First-principles data

L12 Fe3Pt (Pm-3m), Hf on the Fe site, sublattice concentration 1/24 | HISS (remark: doubtful: the cells may differ in a second way, such as a distortion that only some of them made, so their differences needn't come from the stated change) | mean density of states in a window of roughly ±0.4 eV centred on E_F: 0.304 states/eV per atom | spin polarisation near the Fermi level: -36.36 % | cell spin magnetic moment: 73.35 Bohr magnetons | max. atomic spin moment m_s: 3.467 Bohr magnetons
AuCu5Sn4 (P1), neutral Cu monovacancy (next to 4 Cu and 6 Sn), 30-atom host supercell | r2SCAN+D3(BJ)-ATM | mean density of states in a window of roughly ±0.4 eV centred on E_F: 0.311 states/eV per atom
nickel cobalt sulfide (I4_1/amd), Fe on the Ni site, sublattice concentration 1/4 | MS0 | mean density of states in a window of roughly ±0.4 eV centred on E_F: 0.554 states/eV per atom
Nb3S (C2) | DFT-PBEsol | mean density of states in a window of roughly ±0.4 eV centred on E_F: 0.630 states/eV per atom
La2AuGe (P2_1/m) | HSE12s | mean density of states in a window of roughly ±0.4 eV centred on E_F: 0.811 states/eV per atom
Ta2Cr (I4/mmm) | DFT-HSE06 | mean density of states in a window of roughly ±0.4 eV centred on E_F: 0.784 states/eV per atom
ScNi2In (Fm-3m), Hf on the Sc site, sublattice concentration 1/8 | DFT-PBEsol | mean density of states in a window of roughly ±0.4 eV centred on E_F: 0.663 states/eV per atom
Hf5Mo5Ge6 (P321), Al on the Ge site (next to 2 Ge, 5 Hf and 4 Mo), sublattice concentration 1/12 | DFT-r2SCAN (remark: doubtful: the average over energy may be far from the value at the Fermi level itself, and can even change the other way) | mean density of states in a window of roughly ±0.4 eV centred on E_F: 0.601 states/eV per atom
Hf2TiMo3N6 (P1) | r2SCAN+SOC | mean density of states in a window of roughly ±0.4 eV centred on E_F: 0.291 states/eV per atom
Ru2FeAl (R-3m), Cu on the Fe site, sublattice concentration 1/8 | DFT-r2SCAN | mean density of states in a window of roughly ±0.4 eV centred on E_F: 0.623 states/eV per atom | spin polarisation near the Fermi level: 8.90 % | cell spin magnetic moment: 3.621 Bohr magnetons | max. atomic spin moment m_s: 3.071 Bohr magnetons
Mg2Rh3In (P4/mmm), Al on the In site, sublattice concentration 1/4 | DFT-HSE06 | mean density of states in a window of roughly ±0.4 eV centred on E_F: 0.316 states/eV per atom
MoFe3Ir12 (P4/mmm) | DFT-HSE06 (remark: not the ground state) | mean density of states in a window of roughly ±0.4 eV centred on E_F: 0.516 states/eV per atom | spin polarisation near the Fermi level: 16.13 % | max. atomic spin moment m_s: 3.697 Bohr magnetons
Zr4Co7Ge6 (Im-3m), neutral antisite Zr on the Co sublattice (6-fold site), 34-atom host supercell | DFT (LDA) | mean density of states in a window of roughly ±0.4 eV centred on E_F: 0.551 states/eV per atom
Y2Pt3AuAl4 (P-4m2), neutral antisite Au on the Y sublattice, 30-atom host supercell | r2SCAN+rVV10 | mean density of states in a window of roughly ±0.4 eV centred on E_F: 0.494 states/eV per atom
Nb4AlC3 (P6_3/mmc) | DFT-r2SCAN | mean density of states in a window of roughly ±0.4 eV centred on E_F: 0.312 states/eV per atom
SrCa3Zn8 (P3m1), neutral Zn monovacancy (site 1 of 4), 36-atom host supercell | vdW-DF3-opt1 | mean density of states in a window of roughly ±0.4 eV centred on E_F: 0.518 states/eV per atom
Mg3In (P6_3/mmc) | OFR2 | mean density of states in a window of roughly ±0.4 eV centred on E_F: 0.433 states/eV per atom
Sr2NiTaO6 (I4/m), Na on the Sr site, sublattice concentration 1/8 | DFT-HSE06 | mean density of states in a window of roughly ±0.4 eV centred on E_F: 0.069 states/eV per atom | spin polarisation near the Fermi level: 99.50 % | cell spin magnetic moment: 3 Bohr magnetons | max. atomic spin moment m_s: 0.832 Bohr magnetons
SrCu3O4 (Pm-3n), Sb substituting for Cu, 1 in 12 | DFT-r2SCAN | mean density of states in a window of roughly ±0.4 eV centred on E_F: 0.406 states/eV per atom
cubic perovskite BaMoO3, As on the O site, sublattice concentration 1/24 | DFT-HSE06 (remark: doubtful: the cell isn't fully relaxed) | mean density of states in a window of roughly ±0.4 eV centred on E_F: 0.289 states/eV per atom
ScHf4N5 (C2/m) | DFT-HSE06 | mean density of states in a window of roughly ±0.4 eV centred on E_F: 0.220 states/eV per atom
La2PtGa (P2_1/m), neutral Ga monovacancy, 32-atom host supercell | DFT-HSE06 | mean density of states in a window of roughly ±0.4 eV centred on E_F: 0.708 states/eV per atom
Ta4W3 (I4/mmm) | DFT-PBEsol | mean density of states in a window of roughly ±0.4 eV centred on E_F: 0.816 states/eV per atom
YCo2P2 (P-3m1), neutral P vacancy, 30-atom cell | DFT (LDA) | mean density of states in a window of roughly ±0.4 eV centred on E_F: 0.736 states/eV per atom
HfMo23Ge8 (I-4m2) | DFT-r2SCAN | mean density of states in a window of roughly ±0.4 eV centred on E_F: 0.472 states/eV per atom
RhPdCuIn (F-43m) | WC | mean density of states in a window of roughly ±0.4 eV centred on E_F: 0.352 states/eV per atom
MoFeGa (P-62m), vanadium on the Mo site, sublattice concentration 1/9 | r2SCAN+SOC (remark: doubtful: the average over energy may be far from the value at the Fermi level itself, and can even change the other way) | mean density of states in a window of roughly ±0.4 eV centred on E_F: 0.511 states/eV per atom
La4RuGa2 (P1) | DFT-HSE06 | mean density of states in a window of roughly ±0.4 eV centred on E_F: 0.637 states/eV per atom
V4Cr (R-3m), neutral vanadium monovacancy (14-fold site), 35-atom host supercell | r2SCAN+rVV10 | mean density of states in a window of roughly ±0.4 eV centred on E_F: 1.298 states/eV per atom
CaMgZn2Al (I-4m2), neutral Mg self-interstitial, 25-atom host supercell | HISS | mean density of states in a window of roughly ±0.4 eV centred on E_F: 0.348 states/eV per atom
A15 triniobium aluminide (Pm-3n) | r2SCAN+rVV10 | mean density of states in a window of roughly ±0.4 eV centred on E_F: 1.182 states/eV per atom
WMo2VSe8 (Pmm2) | r2SCAN+rVV10 | mean density of states in a window of roughly ±0.4 eV centred on E_F: 0.345 states/eV per atom